Computed values

When IM2 along the aqueous-phase pathway for Si–N bond breaking by the H2F3⁻ anion in the Si(OH)F2-NHSiH3 cluster model of silicon nitride (3 further explicit waters, etchant at 1 mol/L, associative path; at this point: adduct) is calculated with ωB97M-V/SMD//B3LYP-D4, the Wiberg bond index (WBI) for the Si-N bond to the departing group is 0.44, the q_IAO(central Si) is 2.00 e and the leaving N atom charge (IAO) is -0.95 e. When transition state 3 for the F⁻-mediated scission of the Si–N bond in SiF3–N(CH3)2 (model cluster for SiCN) in water (3 further explicit waters, etchant at 1 mol/L, associative path; at this point: 3 H transfers) is calculated with ωB97M-V/SMD//B3LYP-D4, the Wiberg bond index (WBI) for the Si-N bond to the departing group is 0.54, the q_IAO(central Si) is 1.94 e and the leaving N atom charge (IAO) is -0.61 e. When the third transition state in the aqueous cleavage of the Si-N bond of Si(OH)3-NH2 (a cluster model of silicon nitride) by OH⁻ (2 further explicit waters, etchant at 1 mol/L, associative path; at this point: H transfer) is calculated with ωB97M-V/SMD//B3LYP-D4, the Wiberg bond index (WBI) for the Si-N bond to the departing group is 0.36, the q_IAO(central Si) is 1.84 e and the leaving N atom charge (IAO) is -0.76 e. We ran ωB97M-V/SMD//B3LYP-D4 on the second intermediate in the aqueous cleavage of the Si-N bond of Si(OH)F2-NHSiH3 (a cluster model of silicon nitride) by F⁻ with NH4⁺ (3 further explicit waters, etchant at 1 mol/L, its parts already together, associative path; at this point: adduct) and found that its Wiberg bond index (WBI) for the Si-N bond to the departing group is 0.45, its q_IAO(central Si) is 1.99 e and its leaving N atom charge (IAO) is -0.95 e. We ran ωB97M-V/SMD//B3LYP-D4 on the second transition state in the aqueous cleavage of the Si-N bond of Si(NHSiH3)2F-NHSiH3 (a cluster model of silicon nitride) by acid hydrolysis with H3O⁺ (3 further explicit waters, etchant at 1 mol/L, associative path; at this point: H transfer) and found that its Wiberg bond index (WBI) for the Si-N bond to the departing group is 0.41 and its leaving N atom charge (IAO) is -0.93 e. When the first transition state (TS1) for breaking the Si-N bond of the Si3N4 model cluster Si(NH2)3-NH2 with H3PO4 in water (no further explicit waters, etchant at 1 mol/L, associative path; at this point: Si-O forms and H transfer) is calculated with ωB97M-V/SMD//B3LYP-D4, the Wiberg bond index (WBI) for the Si-N bond to the departing group is 0.52, the q_IAO(central Si) is 1.76 e, the leaving N atom charge (IAO) is -0.77 e and the Si-O WBO (bond being formed) is 0.12. We ran ωB97M-V/SMD//B3LYP-D4 on the second intermediate in the aqueous cleavage of the Si-N bond of Si(OSiH3)2(NH2)-NHSiH3 (a cluster model of silicon oxynitride) by H2F3⁻ (3 further explicit waters, etchant at 1 mol/L, associative path; at this point: adduct) and found that its Wiberg bond index (WBI) for the Si-N bond to the departing group is 0.58, its q_IAO(central Si) is 1.87 e, its leaving N atom charge (IAO) is -1.00 e and its Si-F Wiberg bond order (new bond) is 0.48. We ran ωB97M-V/SMD//B3LYP-D4 on the second transition state in the aqueous cleavage of the Si-N bond of Si(NH2)2(OH)-NH2 (a cluster model of silicon nitride) by HO2⁻ (keeping its O-O bond) (3 further explicit waters, etchant at 1 mol/L, associative path; at this point: H transfer) and found that its Wiberg bond index (WBI) for the Si-N bond to the departing group is 0.53, its q_IAO(central Si) is 1.74 e and its leaving N atom charge (IAO) is -0.91 e. When TS3, acid (H3O⁺) hydrolysis of the Si-N bond of Si(NH2)2(OH)-NH2 (SiN_x cluster), aq. (3 further explicit waters, etchant at 1 mol/L, associative path; at this point: 2 H transfers) is calculated with ωB97M-V/SMD//B3LYP-D4, the Wiberg bond index (WBI) for the Si-N bond to the departing group is 0.39, the q_IAO(central Si) is 1.77 e and the leaving N atom charge (IAO) is -0.77 e. When the third saddle point on the path by which the H2F3⁻ anion cleaves the Si–N bond of the silicon nitride model compound Si(NHSiH3)(NH2)2-NHSiH3 in water (3 further explicit waters, etchant at 1 mol/L, associative path; at this point: Si-F forms) is calculated with ωB97M-V/SMD//B3LYP-D4, the Wiberg bond index (WBI) for the Si-N bond to the departing group is 0.69, the q_IAO(central Si) is 1.77 e, the leaving N atom charge (IAO) is -1.18 e and the Si-F WBO (bond being formed) is 0.10. When the second intermediate in the aqueous cleavage of the Si-N bond of Si(NH2)3-NH2 (a cluster model of silicon nitride) by acid hydrolysis with H3O⁺ (2 further explicit waters, etchant at 1 mol/L, associative path; at this point: adduct) is calculated with ωB97M-V/SMD//B3LYP-D4, the Wiberg bond index (WBI) for the Si-N bond to the departing group is 0.43, the q_IAO(central Si) is 1.75 e, the leaving N atom charge (IAO) is -0.76 e and the Si-O Wiberg bond order (new bond) is 0.72. When the intermediate in the aqueous cleavage of the Si-N bond of Si(OPO(OH)2)(OH)2-NHSiH3 (a cluster model of nitride in phosphoric acid) by H2PO4⁻ (3 further explicit waters, etchant at 1 mol/L, associative path; at this point: adduct) is calculated with ωB97M-V/SMD//B3LYP-D4, the Wiberg bond index (WBI) for the Si-N bond to the departing group is 0.40, the q_IAO(central Si) is 1.86 e and the leaving N atom charge (IAO) is -0.93 e.